tantalum(IV) telluride (TaTe2) [P-6m2] | rVV10 | density of states within about 0.4 eV of the Fermi level 0.755 states/eV per atom